Simulation summary

According to r2SCAN+rVV10 with HSE06 band edges, Ag on Al's site in In3AlAs4 in P-43m (an ordered alloy, in the growth that favours it most, with chemical potentials relative to the elements of 0 eV for Ag and -1.22 eV for Al) (remark: the defect may not keep this charge in a larger cell; not checked against measurements) has a formation energy in the +2 charge state with the Fermi level at the valence band maximum of 2.63 eV and a formation energy in the +1 charge state with the Fermi level at the valence band maximum of 2.21 eV.
At the level of a collision-limit estimate on r2SCAN-D4//PBE0-D3(BJ), the gas-phase reaction Sr(C5Me5)2 → Sr(C5Me5) + C5Me5 (remark: not checked against measurements) shows a log₁₀ of the upper-bound high-pressure-limit rate coefficient in s⁻¹ at 200 °C of -14.3, a log₁₀ of the upper-bound high-pressure-limit rate coefficient in s⁻¹ at 300 °C of -8.4 and a log₁₀ of the upper-bound high-pressure-limit rate coefficient in s⁻¹ at 400 °C of -4.3.
According to r2SCAN+rVV10, a top Hf atom (originally bonded to 6 F) carrying 1 NH2 (the surface has 1 F fewer) on (100) surface of HfF4 (A = 1.52 nm² per surface cell) has a net Bader charge on the Hf atom of 2.86 e, a total Bader charge of the ligands of -0.56 e, a displacement of the Hf atom away from the surface of 0.02 Å, a minimum bond length of the Hf atom to the surface of 2.00 Å and a remaining back-bond count of the Hf atom to the surface of 4.
At the r2SCAN ΔSCF on r2SCAN+rVV10 geometries level, a C atom (in C8H20N2Si; bonded to 3 H and C; C-C 1.53 Å; one of 3 alike) of reacted SiH2(NHtBu)2 (split into C8H21N2Si (on Ru) and H (on Ru)) on bare Ru(0001) slab (at a coverage of 0.63/nm²) (remark: not checked against measurements; other products may be lower; a charge-transfer final state, so the main line may lie higher) shows a core-level C 1s binding-energy shift (relative to C bonded to 3 H and C in gaseous SiH2(NHtBu)2, after adding the adsorbate-free surface's work function) of -0.43 eV.